{"compound": "4H-SiC", "system": "Cu atom occupying a Si lattice site (Cu_Si), 4H polytype, charge -2, spin 1/2, on the hexagonal site of Si, about Cs symmetry, nucleus: C with 3 Si at 1.82 to 1.85 Å and 1 Cu at 2.01 Å, 2.01 Å from the atom with the most spin, mean of 2 alike", "method": "DD-PBE0 on HSE06 geometries", "A_iso(¹³C) [MHz]": 38.9, "dipolar ¹³C hyperfine coupling constant T (A∥ = a_iso + 2T) [MHz]": 18.8, "∫(ρ↑ − ρ↓) dV over the atom's Voronoi cell [electrons]": 0.190}